Calculated properties

SrF₂ (space group Fm3̄m, cubic), fluorite, sheared on the (001) plane in the [100] direction, all other stresses relaxed to zero by r2SCAN -> small-strain shear modulus 33 GPa
ZrN (space group Fm-3m), in shear on (111) along [-1-12], other stresses relaxed by r2SCAN -> small-strain shear modulus 172 GPa
NbC (space group Fm3̄m, cubic), (110)[11̄0] shear loading, all other σ_ij = 0 by r2SCAN -> small-strain shear modulus 275 GPa
NbAl₃ (space group I4/mmm, tetragonal), D0₂₂-type, [11̄0] shear on (110), only the resolved shear stress nonzero by r2SCAN -> small-strain shear modulus 83 GPa
Hf (space group P6₃/mmc, hexagonal), (0001)[21̄1̄0] shear loading, all other σ_ij = 0 by r2SCAN -> small-strain shear modulus 62 GPa
Fe (space group Im3̄m, cubic), (110)[001] shear loading, all other σ_ij = 0 by PBEsol -> small-strain shear modulus 134 GPa
AlN (space group F4̄3m, cubic), (111)[112̄] shear loading, all other σ_ij = 0 by r2SCAN -> small-strain shear modulus 93 GPa